- WCl<sub>5</sub> on an unpassivated Si(100) wafer surface, p(2×2) with buckled dimers, coverage 0.85 per nm², reacted: split into WCl3 (on Si) and 2 × Cl (on Si), 2 W-Cl bonds opened: HSE06-D3//r²SCAN+rVV10 (remark: the same calculation in r2SCAN+rVV10 missed its lab check; other products may be lower) adsorption energy with surface reaction, referenced to the gas-phase molecule (exothermic negative) -5.00 eV
- HNMe2 adsorbed on Co(0001), with a full layer of H in fcc hollows, coverage 1.19 per nm², reacted: C2H8N (with H from the surface, unbound): rev-vdW-DF2 (remark: not checked against measurements; other products may be lower) adsorption energy with surface reaction, referenced to the gas-phase molecule (exothermic negative) -0.40 eV
- SiCl<sub>4</sub> adsorbed on GaN(10-10) whose surface Ga and N atoms each bind a single F and a single H, respectively, coverage 1.01 per nm², reacted: split into SiFCl3 (with F from the surface, unbound) and Cl (on Ga), 1 Si-Cl bond opened: ωB97M-V//r²SCAN+rVV10 (remark: not checked against measurements; other products may be lower) adsorption energy with surface reaction, referenced to the gas-phase molecule (exothermic negative) -1.49 eV
- EtOH adsorbed on hydroxylated bixbyite Y2O3(111), with 3.1 bridging OH per nm², coverage 0.52 per nm², reacted: split into C2H5O (on Y) and H (on O), 1 O-H bond opened: rev-vdW-DF2//r²SCAN+rVV10 (remark: not checked against measurements; other products may be lower) adsorption energy with surface reaction, referenced to the gas-phase molecule (exothermic negative) -1.32 eV
- CO<sub>2</sub> on hydroxylated wz-ZnO(10-10) (3.0 terminal OH, 3.0 bridging OH, 3.0 H<sub>2</sub>O per nm²), coverage 0.75 per nm², reacted: CHO3 (with OH from the surface, on Zn): rev-vdW-DF2//r²SCAN+rVV10 (remark: not checked against measurements; other products may be lower) adsorption energy with surface reaction, referenced to the gas-phase molecule (exothermic negative) -0.42 eV
- MeSO3H adsorbed on W(110), with half a layer of O in threefold hollows (2×1), coverage 0.88 per nm², reacted: split into CH4SO2 (on W) and O (on W), 1 S-O bond opened: rev-vdW-DF2 (remark: not checked against measurements; other products may be lower) adsorption energy with surface reaction, referenced to the gas-phase molecule (exothermic negative) -2.88 eV
- Ta(NtBu)(NEt2)3 adsorbed on amorphous HfO2 with 6.7 OH per nm², coverage 0.42 per nm², reacted: TaC16H40N4 (with H from the surface, on O): r²SCAN+rVV10 (remark: not checked against measurements; one small patch, and a learned potential made the glass; other products may be lower) adsorption energy with surface reaction, referenced to the gas-phase molecule (exothermic negative) -1.97 eV
- HBr adsorption on OH- and H-covered Ge(100)-2×1, one OH and one H per dimer, all OH on the same side of the row, coverage 0.78 per nm², reacted: split into Br (unbound) and H (on O), 1 Br-H bond opened: ωB97M-V//r²SCAN+rVV10 (remark: not checked against measurements; other products may be lower) adsorption energy with surface reaction, referenced to the gas-phase molecule (exothermic negative) -0.92 eV
- Hf(OiPr)4 adsorbed on dried amorphous SiO2, with strained, exposed Si and 1.4 free OH per nm², coverage 0.34 per nm², reacted: split into HfC9H21O3 (on O and Si) and C3H7O (on Si), 1 Hf-O bond opened: RPBE-D3//r²SCAN+rVV10 (remark: the same calculation in r2SCAN+rVV10 missed its lab check; one small patch, and a learned potential made the glass; counts from the monomer, though the vapour can be largely dimers; the surface is metastable, as it has a lower form; other products may be lower) adsorption energy with surface reaction, referenced to the gas-phase molecule (exothermic negative) -4.20 eV
- single O atom adsorbed on an a-Al<sub>2</sub>O<sub>3</sub> slab bearing 7.2 OH per square nanometre, coverage 0.90 per nm², reacted: O2H (with OH from the surface, on Al): rev-vdW-DF2//r²SCAN+rVV10 (remark: not checked against measurements; one small patch, and a learned potential made the glass; the surface is metastable, as it has a lower form; other products may be lower) adsorption energy with surface reaction, referenced to the gas-phase molecule (exothermic negative) -2.27 eV
- Br<sub>2</sub>/cubic TaN(100) adsorption system (bare surface, distorted), coverage 0.65 per nm², reacted: split into 2 × Br (on Ta), 1 Br-Br bond opened: r²SCAN+rVV10 (remark: this method missed its lab check; the thin slab distorts; the surface is metastable, as it has a lower form) adsorption energy with surface reaction, referenced to the gas-phase molecule (exothermic negative) -5.74 eV
- SiH2Cl2 adsorbed on bare anatase TiO2(101), coverage 0.86 per nm², reacted: split into SiH2Cl (on O and Ti) and Cl (on Ti), 1 Si-Cl bond opened: r²SCAN+rVV10 (remark: not checked against measurements; other products may be lower) adsorption energy with surface reaction, referenced to the gas-phase molecule (exothermic negative) -1.56 eV
- F<sub>2</sub> on Ru(0001) with one hcp-hollow O per four surface Ru atoms in a (2×2) arrangement, coverage 0.99 per nm², reacted: split into 2 × F (on Ru), 1 F-F bond opened: r²SCAN+rVV10 (remark: not checked against measurements) adsorption energy with surface reaction, referenced to the gas-phase molecule (exothermic negative) -6.41 eV
- CF2 adsorbed on Si0.5Ge0.5(100)-(2×1), with one H on each dimer atom, coverage 0.82 per nm², reacted: its C on 1 Ge and 1 Si, inserted into a surface bond, and in the surface 1 Ge-Si bond opened: rev-vdW-DF2//r²SCAN+rVV10 (remark: not checked against measurements; one random arrangement of the alloy; other products may be lower) adsorption energy with surface reaction, referenced to the gas-phase molecule (exothermic negative) -2.22 eV
- TiCl4 adsorbed on bare C54-TiSi2(001), coverage 0.64 per nm², reacted: split into TiCl3 (on Si and Ti) and Cl (on Ti), 1 Ti-Cl bond opened: rev-vdW-DF2 (remark: not checked against measurements; the thin slab distorts; the surface is metastable, as it has a lower form) adsorption energy with surface reaction, referenced to the gas-phase molecule (exothermic negative) -4.21 eV
- SiH2(NMe2)2 adsorbed on bare RuAl(110), coverage 1.00 per nm², reacted: split into SiC4H12N2 (on Al and Ru) and 2 × H (on Ru), 2 Si-H bonds opened: r²SCAN+rVV10 (remark: this method missed its lab check; other products may be lower) adsorption energy with surface reaction, referenced to the gas-phase molecule (exothermic negative) -4.06 eV